Calculated properties

At the rev-vdW-DF2 level, Mo-site Bi (next to 5 S and 1 Te) in ordered W0.5Mo0.5S1.75Te0.25 in Pm (1 in 4) (remark: doubtful: it includes the strain energy of another functional's geometry) shows a substitution energy of 5.9 eV. At the rev-vdW-DF2 level, Nb-site Na (8-fold site) in gamma-pentaniobium trisilicide (1 in 20) (remark: doubtful: it includes the strain energy of another functional's geometry) shows a substitution energy of 2.9 eV.